Simulation summary

We ran HISS on a pair made of a single vacancy and carbon on a lattice site in diamond cubic Si (net spin 1 μB at charge +1 and 0 μB at charge 0) (remark: the spin is unsure; may be a broken-symmetry spin state; the carrier changes its orbital on the way; such barriers missed their lab check, and real ones can be far lower) and found that its Marcus capture barrier (electron capture at charge +1) is 1.20 eV, its classical capture barrier from the configuration-coordinate curves (hole capture at charge 0) is 0.19 eV and its Marcus capture barrier (hole capture at charge 0) is 0.04 eV.

We ran r2SCAN on substitutional ruthenium on the hafnium site in baddeleyite-type HfO2 (net spin 2 μB at charge +2 and 3 μB at charge +1) (remark: a lower electronic state was found; from an extrapolated curve; such barriers missed their lab check, and real ones can be far lower) and found that its Marcus capture barrier (electron capture at charge +2) is 2.38 eV.